Within ωB97M-V//ωB97X-D3(BJ), the gas-phase dissociation SiF(OH)⁺ → Si(OH) + F⁺ (remark: not checked against measurements) is found to have a ΔE_diss(0 K) of 14.11 eV.
the gas-phase dissociation MoMeCl4⁻ → MoCl4⁻ + CH3 was studied in ωB97M-V//ωB97X-D3(BJ) (remark: not checked against measurements), where its ΔE_diss(0 K) equals 1.87 eV.
Within ωB97M-V//ωB97X-D3(BJ), the gas-phase dissociation MoCpCl(CO)2⁺ → MoCp(CO)2 + Cl⁺ (remark: not checked against measurements) is found to have a ΔE_diss(0 K) of 9.93 eV.
Within ωB97M-V//ωB97X-D3(BJ), the gas-phase dissociation Bi(NMe2)2⁺ → Bi(NMe2)⁺ + NMe2 (remark: not checked against measurements) is found to have a ΔE_diss(0 K) of 2.11 eV.
the gas-phase dissociation ZrMeCl3⁻ → ZrMeCl2 + Cl⁻ was studied in ωB97M-V//ωB97X-D3(BJ) (remark: not checked against measurements), where its ΔE_diss(0 K) equals 2.78 eV.
Within ωB97M-V//ωB97X-D3(BJ), the gas-phase dissociation TiCpBr2⁺ → TiCpBr + Br⁺ (remark: not checked against measurements) is found to have a ΔE_diss(0 K) of 7.44 eV.
Within ωB97M-V//ωB97X-D3(BJ), the gas-phase dissociation Al(allyl)3⁻ (rearranged) → Al(allyl)2⁻ + allyl (remark: not checked against measurements) is found to have a ΔE_diss(0 K) of 1.78 eV.
Within ωB97M-V//ωB97X-D3(BJ), the gas-phase dissociation dmae⁺ (rearranged) → (CH3)2NCH2CHO⁺ + H (parent molecule: 2-dimethylaminoethoxyl radical) (remark: not checked against measurements) is found to have a ΔE_diss(0 K) of 3.78 eV.
Within ωB97M-V//ωB97X-D3(BJ), the gas-phase dissociation BH(NMe2)⁻ → BH⁻ + NMe2 (remark: not checked against measurements; the ion is at best metastable) is found to have a ΔE_diss(0 K) of 4.40 eV.
Within ωB97M-V//ωB97X-D3(BJ), the gas-phase dissociation Ta(NtBu)(NEtMe)2⁺ (rearranged) → Ta(NtBu)(NEtMe)⁺ (rearranged) + NEtMe (remark: not checked against measurements) is found to have a ΔE_diss(0 K) of 4.11 eV.
the gas-phase dissociation SiF2(OtBu)⁻ → SiF2 + OtBu⁻ was studied in ωB97M-V//ωB97X-D3(BJ) (remark: not checked against measurements), where its ΔE_diss(0 K) equals 3.07 eV.
the unimolecular decomposition of ReBr⁻ to Re and Br⁻ in vacuum was studied in ωB97M-V//ωB97X-D3(BJ) (remark: not checked against measurements), where its ΔE_diss(0 K) equals 1.14 eV.